r2SCAN + T-matrix and Boltzmann transport run on β-Si3N4 in P6_3/m, hexagonal, nitrogen-site hydrogen, N site at Wyckoff 2c (3-fold axis), q = +2, without phonon–carrier scattering, defect density 1e20 cm⁻³, orientational average (remark: this method missed its lab check on dopants that give free carriers; the defect's scattering is probably a little low; this method makes the pure crystal's conductivity far too high; rough, as a distortion around the defect is nearly unstable) finished: added thermal resistivity at 300 K = 5.1 m K/kW